Calculated properties

ZrN (Fm-3m), Ar migration by the interstitial mechanism, at rest Ar takes a site of N and pushes that atom out, at the highest saddle for diffusion in three dimensions, Ar next to 4 N and 6 Zr, host N displaced off the lattice sites / r²SCAN / shortest Ar-N interatomic distance 2.40 angstrom / shortest Ar-Zr interatomic distance 2.45 angstrom / d(Ar–V_N) with the vacancy at the nearest ideal N site 0.34 angstrom